(0001) face of beta-Si3N4 carrying 6.0 NH2 sites and 6.0 NH sites per nm², band of the Si-N stretch of NH2 bonded to Hf and Si (one mode per cell) at the reacting site after the step N-H* + Hf(NMe2)4 → N-Hf(NMe2)3* + HNMe2, simulation cell of 1.5 nm² | rev-vdW-DF2 (remark: not checked against measurements; the product may have lower forms) | IR intensity per cell with the field normal to the surface 40 km/mol